Computed values

the surface reaction Si3H8* → SiH3SiHSiH3* + H* over CoSi(100) (Co/Si termination) at a Me-amd coverage of 3.2 per nm² (1.56 nm² cell, Me-amd: N,N'-dimethylacetamidinate) was studied in harmonic transition-state theory on optB88-vdW//rev-vdW-DF2 (remark: the same calculation in rev-vdW-DF2 missed its lab check on clean surfaces' barriers; the layer rearranges into a lower form than its reference; the layer has a lower arrangement that the search missed; the barrier may be far too high, as the path may not begin at the reactant's lowest pose), where its log10 of the backward rate constant in s⁻¹ (300 °C, per site at unit coverages) equals 2.9. Within harmonic transition-state theory on rev-vdW-DF2, the reaction Ir(cyclo[CCH2CH2CHCHCH2CH2CH])(MeCp)* → Ir(MeCp)* + cyclo[CCH2CH2CHCHCH2CH2CH]* on Ir(111) precovered with 3.7 N per nm² (1.61 nm² cell) (remark: this method missed its lab check on clean surfaces' barriers; DFT didn't follow the whole path) is found to have a log10 of the backward rate constant in s⁻¹ (300 °C, per site at unit coverages) of -6.4. SiHCl3* → SiHCl2* + Cl* on Br-precovered, Si-terminated Mo3Si(110) (7.4 Br/nm²) (1.35 nm² cell) was studied in harmonic transition-state theory on RPBE//rev-vdW-DF2 (remark: an adsorbed state may be short-lived; the barrier may be too high, as the path starts above the reactants' lowest state; the layer rearranges into a higher form than its reference, and a lower one may exist; a lower path may have been missed), where its log10 of the backward rate constant in s⁻¹ (300 °C, per site at unit coverages) equals 10.2. the reaction CH3CH2I* → CH3CHI* + H* on Mo(110) precovered with 2.3 acac per nm² (1.75 nm² cell, acac: acetylacetonate) was studied in harmonic transition-state theory on optB88-vdW//rev-vdW-DF2 (remark: the same calculation in rev-vdW-DF2 missed its lab check on clean surfaces' barriers; an adsorbed state may be short-lived; the layer has a lower arrangement that the search missed), where its log10 of the backward rate constant in s⁻¹ (300 °C, per site at unit coverages) equals 6.0. the reaction of adsorbed Rh(hfac) with adsorbed O giving adsorbed Rh and adsorbed CF3C(O)2CHC(CF3)O on Rh(100) (hfac: hexafluoroacetylacetonate) was studied in harmonic transition-state theory on rev-vdW-DF2 (remark: this method missed its lab check on barriers; the saddle is only one stage's, and another may be higher; the barrier may be too low, as DFT didn't follow the whole path; the barrier may be far too high, as the path may not begin at the reactant's lowest pose; DFT didn't follow the whole path), where its log10 of the backward rate constant in s⁻¹ (300 °C, per site at unit coverages) equals 5.8. Within harmonic transition-state theory on RPBE//rev-vdW-DF2, the reaction Ni(EtCp)2* → Ni(cyclo[C(CHCH3)CHCHCHCH])(EtCp)* + H* on Ni/Si-terminated NiSi(010) (axes b < a < c) (remark: an adsorbate's ring lies on the surface, and has nearly left its metal; may include a sideways shift of the top layer, which this method favours) is found to have a log10 of the backward rate constant in s⁻¹ (300 °C, per site at unit coverages) of 5.4. Within harmonic transition-state theory on optB88-vdW//rev-vdW-DF2, *CH3C → *CH2C + *H on the Si/Ti-terminated Ti5Si3(0001) facet (remark: the same calculation in rev-vdW-DF2 missed its lab check on barriers; the program warned about an electronic state; an adsorbed atom has sunk below the surface; the barrier may be too low, as DFT didn't follow the whole path) is found to have a log10 of the backward rate constant in s⁻¹ (300 °C, per site at unit coverages) of -1.2. Within harmonic transition-state theory on r2SCAN+rVV10//rev-vdW-DF2, SiH2Cl2* → SiHCl2* + H* on Ni-precovered, Si-terminated NiSi2(111) (15.6 Ni/nm²) (1.15 nm² cell) (remark: the same calculation in rev-vdW-DF2 missed its lab check on clean surfaces' barriers) is found to have a log10 of the backward rate constant in s⁻¹ (300 °C, per site at unit coverages) of 11.6 and a log10 of the reaction probability per collision from the gas (300 °C) of 0.0. the detachment of the hexafluoroacetylacetonato ligand from Ru(hfac)(CO)2 to form Ru(CO)2 on Ru(0001) (reactant and both products adsorbed) (hfac: hexafluoroacetylacetonate) was studied in harmonic transition-state theory on rev-vdW-DF2 (remark: this method missed its lab check on barriers; a ligand is bound by another atom than usual; the saddle has no imaginary mode on a rigid slab; the barrier may be too low, as DFT didn't follow the whole path), where its log10 of the backward rate constant in s⁻¹ (300 °C, per site at unit coverages) equals 7.7. Within harmonic transition-state theory on r2SCAN+rVV10//rev-vdW-DF2, the reaction SiH3SiH2* → SiH3* + SiH2* on the Ru/Si termination of CsCl-type RuSi(110) precovered by Si at 8.2 per nm² (0.97 nm² cell) (remark: the same calculation in rev-vdW-DF2 missed its lab check on clean surfaces' barriers; a pose with a barely broken bond is lower; an adsorbed state may be short-lived) is found to have a log10 of the backward rate constant in s⁻¹ (300 °C, per site at unit coverages) of 0.4. the reaction Si3H8* → SiH3SiHSiH3* + H* on Si-terminated CoSi2(111) precovered with 1.3 iPr-amd per nm² (1.49 nm² cell, iPr-amd: N,N'-diisopropylacetamidinate) was studied in harmonic transition-state theory on rev-vdW-DF2 (remark: this method missed its lab check on clean surfaces' barriers; an adsorbed state may be short-lived), where its log10 of the backward rate constant in s⁻¹ (300 °C, per site at unit coverages) equals 0.0. the reaction Ni(tmeda)Cl2* → Ni(CH3N(CH2)CH2CH2N(CH3)CH3)Cl2* + H* on Al/Ni-terminated NiAl(110) (tmeda: tetramethylethylenediamine) was studied in harmonic transition-state theory on RPBE//rev-vdW-DF2 (remark: may be bound too weakly, as this method favours another spin; the barrier may be too low, as DFT didn't follow the whole path), where its log10 of the backward rate constant in s⁻¹ (300 °C, per site at unit coverages) equals 0.2. Within harmonic transition-state theory on r2SCAN+rVV10//rev-vdW-DF2, Co(CO)(NO)* ⟶ Co(NO)* + CO* on Al/Co-terminated CoAl(110) with an O areal density of 11.0 atoms per nm² (0.91 nm² cell) (remark: the same calculation in rev-vdW-DF2 missed its lab check on clean surfaces' barriers; the energy of spin polarization is rev-vdW-DF2's; the surface itself rearranges; the layer rearranges into a higher form than its reference, and a lower one may exist; the program warned about an electronic state; the slab's lower magnetic state isn't used) is found to have a log10 of the backward rate constant in s⁻¹ (300 °C, per site at unit coverages) of 2.2. Within harmonic transition-state theory on RPBE//rev-vdW-DF2, the bond-breaking step Al(C2H5)3I* → Al(C2H5)2I* + C2H5* on the Al/Cu-terminated (101) slab of θ-CuAl2 (remark: a bond is so stretched that an adsorbate may be little more than its pieces; the surface itself rearranges; the barrier may be too low, as DFT didn't follow the whole path) is found to have a log10 of the backward rate constant in s⁻¹ (300 °C, per site at unit coverages) of -0.2. Within harmonic transition-state theory on r2SCAN+rVV10//rev-vdW-DF2, the reaction CHC* → CH* + C* on Si/Ti-terminated C54-TiSi2(131) (axes a < b < c) (remark: the same calculation in rev-vdW-DF2 missed its lab check on barriers; the surface itself rearranges) is found to have a log10 of the backward rate constant in s⁻¹ (300 °C, per site at unit coverages) of 0.3. the reaction Al(N(CH3)2)* → Al* + N(CH3)2* on Al/Rh-terminated RhAl(110) precovered with 4.0 Cl per nm² (1.01 nm² cell) was studied in harmonic transition-state theory on optB88-vdW//rev-vdW-DF2 (remark: the same calculation in rev-vdW-DF2 missed its lab check on clean surfaces' barriers; the layer rearranges into a higher form than its reference, and a lower one may exist; an adsorbed state may be short-lived; the barrier may be too high, as the path starts above the reactants' lowest state), where its log10 of the backward rate constant in s⁻¹ (300 °C, per site at unit coverages) equals 10.1. bond scission SiH2Cl2* → SiHCl2* + H* on the δ-Ni2Si(100) slab (b < a < c) terminated in Ni and precovered with 22.9 Ni per nm² (1.05 nm² cell) was studied in harmonic transition-state theory on RPBE//rev-vdW-DF2 (remark: the saddle is mainly another motion than the bond's breaking), where its log10 of the backward rate constant in s⁻¹ (300 °C, per site at unit coverages) equals -4.1 and its log10 of the reaction probability per collision from the gas (300 °C) equals -4.9. the reaction Ta(CH3OH)(CH3O)4(NH2)* → Ta(CH3O)4(NH2)* + CH3OH* on N-terminated ε-TaN(10-11) was studied in harmonic transition-state theory on rev-vdW-DF2 (remark: this method missed its lab check on barriers; a bond is so stretched that an adsorbate may be little more than its pieces), where its log10 of the backward rate constant in s⁻¹ (300 °C, per site at unit coverages) equals -3.0. Within harmonic transition-state theory on rev-vdW-DF2, SiH3Cl* scission to SiH2Cl* + H* on Si-terminated PtSi (011) (axis convention b < a < c) precovered by 15.8 Si nm⁻² (1.58 nm² cell) (remark: this method missed its lab check on clean surfaces' barriers; the surface itself rearranges; the layer rearranges into a lower form than its reference; an adsorbed state may be short-lived; the search may have missed a lower arrangement of the layer) is found to have a log10 of the backward rate constant in s⁻¹ (300 °C, per site at unit coverages) of -2.7.